DFT results

* a-InGaZnO4 model prepared by cooling at 270 K/ps, In atom (bonded to 5 O; 3.69 Å from the defect) at an O vacancy (charge +2; the missing O was bonded to 1 In, 1 Ga and 1 Zn; nearest metals In at 2.6 Å, Zn at 2.7 Å, Zn at 2.8 Å, Ga at 2.9 Å and In at 3.1 Å): HSE06 on r2SCAN geometries (remark: such values missed their lab check, which had only other elements; a learned potential made the glass; includes a lasting rearrangement of the glass) indium-115 quadrupolar coupling C_Q 278 MHz